Computed values

With Eliashberg theory (on r2SCAN's linear response, with PBEsol's spin-orbit correction), we obtain for LaI2 (lanthanum iodide) [I4/mmm] (remark: relaxed again to a c axis 6% longer than its try's) a Sommerfeld constant from r2SCAN with any spin-orbit coupling correction included of 3.17 mJ/(mol K²), an anisotropic Eliashberg Tc with the r2SCAN functional (incl. SOC correction, if any) of 0.0 K, a r2SCAN e-ph coupling parameter λ (incl. SOC correction, if any) of 0.19 and a Tc from the isotropic Eliashberg equations using r2SCAN with any SOC correction applied of 0.0 K.
With r2SCAN with the coupling to phonons, we obtain for Ti6Si2B [P-62m] a Sommerfeld constant from r2SCAN with any spin-orbit coupling correction included of 12.41 mJ/(mol K²).
Calculations on Cu5Ag intermetallic [P4/mmm] with r2SCAN with the coupling to phonons yield a Sommerfeld constant from r2SCAN with any spin-orbit coupling correction included of 4.60 mJ/(mol K²).
With r2SCAN with the coupling to phonons, we obtain for Mg2TiIn4 [I4/mmm] a Sommerfeld constant from r2SCAN with any spin-orbit coupling correction included of 5.95 mJ/(mol K²).